Computed values

formula & functional & remark & result \\
\hline
single Cl-for-O substitution in an amorphous oxide with cation composition In:Ga:Zn = 2:3:1 & HSE06 & a learned potential made the glass; not checked against measurements; some of its traps are shallow in r2SCAN, and may ionise in a larger cell & site-to-site variation (standard deviation) of the +1/-1 defect level 0.41 eV \\
oxygen vacancy in low-density amorphous InGaZnO$_4$ (4.75 g/cm³) & HSE06 & a learned potential made the glass; not checked against measurements; the RPA puts such levels lower in energy & site-to-site variation (standard deviation) of the +2/0 defect level 0.44 eV; site-to-site variation (standard deviation) of the +2/0 level, after any energetically favourable hop at each charge 0.31 eV; inter-site standard deviation of the ε(+2/0) transition level, same-site charge states 0.39 eV \\
substitutional N on the O site in amorphous In-Ga-O (In:Ga = 2:1) & DD-PBE0 & a learned potential made the glass; not checked against measurements, and a related check on crystals missed & site-to-site variation (standard deviation) of the +1/-1 defect level 0.27 eV; std. dev. among sites of the +1/-1 transition energy level w.r.t. the VBM 0.24 eV \\
single N-for-O substitution in an amorphous oxide with cation composition In:Ga:Zn = 1:4:1 & HISS & a learned potential made the glass; not checked against measurements, and a related check on crystals missed & site-to-site variation (standard deviation) of the +1/-1 defect level 0.31 eV; std. dev. among sites of the +1/-1 transition energy level w.r.t. the VBM 0.21 eV \\
O vacancy with two H inside, in amorphous InGaZnO (cation ratio In:Ga:Zn = 1:3:2) & HISS & a learned potential made the glass; not checked against measurements & site-to-site variation (standard deviation) of the +2/0 defect level 0.25 eV; site-to-site variation (standard deviation) of the +2/0 level, after any energetically favourable hop at each charge 0.36 eV \\
O vacancy occupied by two H in amorphous In-Zn oxide with In:Zn = 1:5 & r2SCAN & a learned potential made the glass; not checked against measurements; the RPA puts such levels lower in energy & site-to-site variation (standard deviation) of the +2/0 defect level 0.14 eV; site-to-site variation (standard deviation) of the +2/0 level, after any energetically favourable hop at each charge 0.12 eV \\
hydrogen interstitial (H_i) in a-In-Ga-Zn-O with In:Ga:Zn = 3:1:1 & r2SCAN & a learned potential made the glass; not checked against measurements; the RPA puts such levels lower in energy & std. dev. among sites of the +1/-1 transition energy level (only hydride sites kept for q = -1) 0.15 eV \\
N on O's site in amorphous In-Zn oxide (In:Zn = 1:3) & r2SCAN & a learned potential made the glass; not checked against measurements, and a related check on crystals missed & site-to-site variation (standard deviation) of the +1/-1 defect level 0.34 eV; std. dev. among sites of the +1/-1 transition energy level w.r.t. the VBM 0.34 eV \\
vacant O site in amorphous In–Ga–Zn oxide (In:Ga:Zn = 2:1:2) & r2SCAN & a learned potential made the glass; not checked against measurements; the RPA puts such levels lower in energy; leaves out sites that trap nothing; some of its traps are shallow in r2SCAN, and may ionise in a larger cell & site-to-site variation (standard deviation) of the +2/0 defect level 0.39 eV; site-to-site variation (standard deviation) of the +2/0 level, after any energetically favourable hop at each charge 0.38 eV; inter-site standard deviation of the ε(+2/0) transition level, same-site charge states 0.28 eV \\
an O vacancy holding one H in amorphous Ga-Zn oxide (Ga:Zn = 1:1) & HSE06 & a learned potential made the glass; not checked against measurements; the RPA puts such levels lower in energy; some of its traps are shallow in r2SCAN, and may ionise in a larger cell & site-to-site variation (standard deviation) of the +1/-1 defect level 0.27 eV; site-to-site variation (standard deviation) of the +1/-1 level, after any energetically favourable hop at each charge 0.27 eV \\
O vacancy occupied by two H in amorphous In-Zn oxide with In:Zn = 2:1 & DD-PBE0 & a learned potential made the glass; not checked against measurements & site-to-site variation (standard deviation) of the +2/0 defect level 0.10 eV; site-to-site variation (standard deviation) of the +2/0 level, after any energetically favourable hop at each charge 0.17 eV \\
an O vacancy in amorphous In-Ga oxide (In:Ga = 1:1) & HISS & a learned potential made the glass; not checked against measurements; some of its traps are shallow in r2SCAN, and may ionise in a larger cell & site-to-site variation (standard deviation) of the +2/0 defect level 0.47 eV; site-to-site variation (standard deviation) of the +2/0 level, after any energetically favourable hop at each charge 0.45 eV; inter-site standard deviation of the ε(+2/0) transition level, same-site charge states 0.39 eV \\
O vacancy with two H inside, in amorphous InGaZnO (cation ratio In:Ga:Zn = 5:1:6) & HSE06 & a learned potential made the glass; not checked against measurements; the RPA puts such levels lower in energy; some of its traps are shallow in r2SCAN, and may ionise in a larger cell & site-to-site variation (standard deviation) of the +2/0 defect level 0.24 eV; site-to-site variation (standard deviation) of the +2/0 level, after any energetically favourable hop at each charge 0.29 eV \\
O vacancy occupied by two H in amorphous Ga-Zn oxide with Ga:Zn = 1:2 & DD-PBE0 & a learned potential made the glass; not checked against measurements & site-to-site variation (standard deviation) of the +2/0 defect level 0.33 eV; site-to-site variation (standard deviation) of the +2/0 level, after any energetically favourable hop at each charge 0.31 eV \\
vacant O site in amorphous In–Ga–Zn oxide (In:Ga:Zn = 10:1:1) & HISS & a learned potential made the glass; not checked against measurements; leaves out sites that trap nothing; some of its traps are shallow in r2SCAN, and may ionise in a larger cell & site-to-site variation (standard deviation) of the +2/0 defect level 0.46 eV; site-to-site variation (standard deviation) of the +2/0 level, after any energetically favourable hop at each charge 0.35 eV; inter-site standard deviation of the ε(+2/0) transition level, same-site charge states 0.38 eV \\
oxygen interstitial (O_i) in a-In-Ga-Zn-O with In:Ga:Zn = 5:1:3 & HISS & a learned potential made the glass; not checked against measurements, and a related check on crystals missed & site-to-site variation (standard deviation) of the 0/-2 defect level 0.15 eV; std. dev. among sites of the 0/-2 transition energy level w.r.t. the VBM 0.16 eV \\